{"formula": "AlCoGa", "sg": "P4₂/mmc", "case": "+3% strain along the [001] axis, no transverse cell relaxation", "xc": "MACE-MPA-0 (machine-learned potential)", "energy difference ΔE with respect to the unstrained lattice [meV/atom]": 10.95, "uniaxial tensile stress (negative in compression) [GPa]": 7.499}
{"formula": "Ru₃Si₃WZr₂", "sg": "Amm2", "case": "biaxial ε_∥ = +1.5%, (001) plane", "xc": "DFT-r2SCAN", "distance from Si to its farthest first-shell neighbor [angstrom]": 2.797, "lattice strain Δd/d_0 of the (001) planes [%]": -1.370}
{"formula": "BiFeO₄", "sg": "I4₁/a", "xc": "DFT-HSE06", "remark": "doubtful", "enthalpy of formation [eV/atom]": -1.00}
{"formula": "As₂W", "sg": "I4/mcm", "case": "in the WSb₂ lattice", "xc": "DFT-PBEsol", "DOS within ~0.2 eV of E_F [states/eV per atom]": 0.726}
{"formula": "O₄Ru", "sg": "C2/c", "case": "biaxial ε_∥ = +2%, (001) plane", "xc": "r2SCAN+rVV10", "calculated E_g (direct) [eV]": 2.657}
{"formula": "As₂Nb₃", "sg": "P4/m", "xc": "rSCAN", "remark": "doubtful: it includes the strain energy of another functional's geometry", "enthalpy of formation [eV/atom]": -0.69}
{"formula": "AgBiCsRb", "sg": "Amm2", "xc": "optB88-vdW", "energy difference ΔE with respect to the P21/m phase [meV/atom]": 9.02}
{"formula": "γ′-Co₄N", "case": "+2% axial strain in the [001] direction", "xc": "DFT-PBEsol", "cell volume per atom [Å³ per atom]": 10.0}
{"formula": "H₇SrTa", "sg": "P2₁/m", "xc": "LMBJ", "remark": "doubtful", "electron effective mass [m_e]": 2.21}
{"formula": "BaIrNiSi₂", "sg": "I4̄m2", "xc": "RPA@r2SCAN", "enthalpy of formation [eV/atom]": -0.57}
{"formula": "Cr₅V", "sg": "Cmmm", "xc": "rev-vdW-DF2", "remark": "doubtful: it includes the strain energy of another functional's geometry", "enthalpy of formation [eV/atom]": -0.04}
{"formula": "ordered Hf₀.₅Ti₀.₅Au", "sg": "C2/m", "case": "+3.6% axial strain in the [100] direction", "xc": "HISS", "DOS within ~0.2 eV of E_F [states/eV per atom]": 0.281, "spin polarisation in the vicinity of the Fermi level [%]": -3.63, "largest local magnetic moment (spin contribution) [μB]": 1.379}
{"formula": "Nb2MoO8", "sg": "C2/m", "xc": "PET-OMAD-S (machine-learned potential)", "bulk modulus K [GPa]": 192}
{"formula": "O₁₂Sc₆W", "sg": "R3̄", "case": "biaxial ε_∥ = +1.2%, (0001) plane", "xc": "DFT-PBEsol", "remark": "doubtful", "electron effective mass [m_e]": 4.44}
{"formula": "AlGaNb2O8", "sg": "Cm", "case": "+1% uniaxial strain along [001]", "xc": "DFT-r2SCAN", "remark": "doubtful", "hole eff. mass (directional harmonic avg.) [m_e]": 2.601}
{"formula": "PtSe₆SnTi", "sg": "P312", "case": "at 2 GPa", "xc": "B3LYP", "remark": "doubtful", "calculated electronic band gap [eV]": 0.85}
{"formula": "S₃Zr₂", "sg": "C2/m", "case": "-1.5% axial strain in the [100] direction", "xc": "DFT-r2SCAN", "cell volume per atom [Å³ per atom]": 20.4}
{"formula": "BiK₂O₆Ru", "sg": "Fm3̄m", "xc": "MACE-MPA-0 (machine-learned potential)", "lowest Γ-point phonon frequency excluding acoustic modes (imaginary reported as negative) [cm^-1]": -55.28}
{"formula": "C18H8N4O2", "sg": "C2/m", "xc": "optB86b-vdW", "remark": "doubtful", "electron effective mass [m_e]": 1.47}
{"formula": "t-HfO₂", "case": "sheared by +3% between the [001] and [110] axes", "xc": "r2SCAN0", "calculated E_g (direct) [eV]": 7.598, "measured": "unstrained HfO2 (phase not stated): smallest direct gap = 5.9 eV"}
{"formula": "Y2Ni4AlSi3", "sg": "P-4m2", "case": "+0.8% biaxial strain in the (001) plane", "xc": "BEEF-vdW", "remark": "doubtful", "DOS within ~0.2 eV of E_F [states/eV per atom]": 0.541}
{"formula": "L12 Pd₃V", "case": "biaxial ε_∥ = +0.5%, (001) plane", "xc": "PBEsol+SOC", "magnetization M [μ_B/atom]": 0.31}
{"formula": "C₆Hf₃Si₂W", "sg": "P3m1", "xc": "r2SCAN+rVV10", "remark": "doubtful: it includes the strain energy of another functional's geometry", "enthalpy of formation [eV/atom]": -0.06}
{"formula": "Zr4VCrN6", "sg": "C2/m", "xc": "DFT-HSE06", "DOS within ~0.4 eV of E_F [states/eV per atom]": 0.191, "spin polarisation in the vicinity of the Fermi level [%]": -24.48, "largest local magnetic moment (spin contribution) [μB]": 2.074}